Calculated properties

mercury neptunium tin chloride (HgNpSnCl6) (space group P312, #149) by r2SCAN+rVV10 => ab-plane effective electron mass 38 m0, m_e*[001] 36 m0
SrSO4 (space group Pnma, #62) by r2SCAN meta-GGA => electron effective mass along [100] 0.48 m0, m_e* along b 0.51 m0, m_e*[001] 0.51 m0
Cu2O(SeO4) (space group C2/c, #15) by r2SCAN meta-GGA => electron effective mass in a direction tilted 4 degrees from the perpendicular to the ab plane 1.2 m0, m_e* along b 1.2 m0, electron effective mass at 4° from the a axis 3.1 m0
talc (Mg3Si4O10(OH)2) (space group P-1, #2) by r2SCAN+rVV10 => effective mass of electrons at an angle of 14° to the crystallographic b axis 0.47 m0, electron mass in a direction 15° away from the perpendicular to the b–c plane 0.48 m0, electron effective mass in a direction tilted 3 degrees from the perpendicular to the ab plane 0.54 m0
silver scandium oxide (Ag2ScO4) (space group C2/c, #15) by r2SCAN meta-GGA => electron effective mass in a direction tilted 2 degrees from the perpendicular to the ab plane 1.6 m0, electron effective mass at 2° from the a axis 2.0 m0, m_e* along b 2.5 m0
calcium silver fluoride (CaAgF3) (space group Pnma, #62) by r2SCAN meta-GGA => electron effective mass along [100] 0.54 m0, m_e*[001] 0.55 m0, m_e* along b 0.57 m0
Li2PbTiCl8 (space group P-1) by r2SCAN+rVV10 => m_e*[001] 0.75 m0
Pr2Cu2O2TeSe (space group P4mm, #99) by r2SCAN meta-GGA => ab-plane effective electron mass 0.36 m0, m_e*[001] 0.62 m0
K2NpGeSe4 (space group P2/m) by r2SCAN+rVV10 => m_e* along b 3.9 m0, electron effective mass at 4° from the a axis 35 m0
CaCuPuSe3 (space group Cmcm) by r2SCAN meta-GGA => m_e*[001] 5.2 m0, electron effective mass along [100] 11 m0, m_e* along b 43 m0
Ba2Zr7O16 (space group R-3) by r2SCAN meta-GGA => ab-plane effective electron mass 1.8 m0
Sc3Np(BO3)4 (space group C2, #5) by r2SCAN meta-GGA => electron effective mass at 2° from the c axis 22 m0